Calculated properties

compound & space group & case & theory & result \\
\hline
intermetallic Ho$_3$Co$_4$Ga$_4$ & I$\bar{4}$3m & - & revTPSS & formation energy per atom -0.47 eV/atom \\
Bi4Ta2O11 & P-1 & - & DFT-r2SCAN & particle elongation (Gibbs–Wulff construction) 1.04; flatness of the equilibrium crystal habit 1.2; proportion of the equilibrium particle surface occupied by the dominant facet type 26 %; weighted surface energy γ̄ (Wulff shape) 0.57 J/m^2; formation energy of a 5 nm nanoparticle -2.029 eV/atom; ECS sphericity 0.90 \\
CaGa2Sb2O7 & R32 & - & HSE06 with spin-orbit coupling where it matters, at 300 K & electron density-of-states effective mass (HSE06) 3.40 m_e \\
manganese gallium oxide Mn$_3$Ga$_2$O$_8$ & C2/m & - & r2SCAN, with faces that a learned potential relaxed and DFT didn't & nanoparticle formation energy ΔE$_f$ at a size of 5 nm, using slab models relaxed only with a machine-learned interatomic potential -1.941 eV/atom \\
hafnium tin oxide HfSnO$_4$ & Cmmm & - & DFT-r2SCAN & surface V_O formation energy 3.29 eV \\
Pb$_2$CdO$_2$I$_2$ & C2/m & - & r2SCAN+rVV10 & mass density 7.59 g/cm^3; ΔE vs. competing phases -15 meV atom⁻¹; E$_{coh}$ per atom 3.41 eV/atom \\
B2 cobalt monosilicide & - & - & DFT-r2SCAN & average volume per atom 10.6 A^3/atom \\
Nb$_4$SiC$_2$ & P6$_3$/mmc & (0001) slab & DFT-r2SCAN & workfunction 4.56 eV \\